Calculated properties

| formula | symmetry | system | theory | remark | maximum zone-center phonon frequency (no LO-TO splitting) [1/cm] | experiment |
|---|---|---|---|---|---|---|
| B2PSb | P3m1 | - | DFT-PBE | without LO-TO splitting | 733 | - |
| vacancy-ordered double perovskite Cs2TeI6 | - | +3.6% shear strain between [110] and [001] | DFT-PBEsol | without LO-TO splitting | 164 | - |
| α-LiAlO2 | R-3m | +0.8% uniaxial strain along [1-100] | vdW-DF-C09 | without LO-TO splitting | 719 | - |
| Cu2InAlO4 | P2/m | - | SevenNet-0 (machine-learned potential) | without LO-TO splitting | 670 | - |
| lonsdaleite (C) | P63/mmc | +1% biaxial strain in the (0001) plane | LCBOP (force field) | without LO-TO splitting | 1292 | unstrained C (diamond, Fd-3m): highest zone-centre phonon 1332 cm⁻¹ (single crystal, T2g, Raman) |
| Hg2SSe | P3m1 | - | DFT-PBE | without LO-TO splitting | 224 | - |
| SnSi7 | P-43m | +0.5% biaxial strain in the (001) plane | GFN1-xTB (tight binding) | without LO-TO splitting | 439 | - |
| HfGeO4 | P-4m2 | - | SevenNet-l3i5 (machine-learned potential) | without LO-TO splitting | 727 | - |